Within DFT (r2SCAN), the Yb-Ag-Sn compound YbAgSn (P-6m2) (remark: metallic, and in good metals electrons carry most of the heat) is found to have a bulk over shear modulus of 1.65, a longitudinal sound speed of 3.47 km/s, a transverse sound speed of 2.01 km/s, a mean sound speed of 2.23 km/s, a Debye temperature of 231 K and a minimum lattice thermal conductivity of 0.50 W/(m K).
Rb2TiSe2S (P-1) was studied in r2SCAN+rVV10, where its bulk over shear modulus equals 2.32, its longitudinal sound speed equals 2.89 km/s, its transverse sound speed equals 1.51 km/s, its mean sound speed equals 1.69 km/s, its Debye temperature equals 157 K and its minimum lattice thermal conductivity equals 0.32 W/(m K).
the La-Ru-Au-Al compound La2RuAu3Al4 (P-4m2) was studied in DFT (r2SCAN) (remark: metallic, and in good metals electrons carry most of the heat), where its bulk over shear modulus equals 2.17, its longitudinal sound speed equals 4.46 km/s, its transverse sound speed equals 2.38 km/s, its mean sound speed equals 2.66 km/s, its Debye temperature equals 291 K and its minimum lattice thermal conductivity equals 0.69 W/(m K).
Within DFT (r2SCAN), Ti2Pd2Cu2GaAl (P-4m2) (remark: metallic, and in good metals electrons carry most of the heat) is found to have a bulk over shear modulus of 3.96, a longitudinal sound speed of 5.26 km/s, a transverse sound speed of 2.29 km/s, a mean sound speed of 2.58 km/s, a Debye temperature of 318 K and a minimum lattice thermal conductivity of 0.93 W/(m K).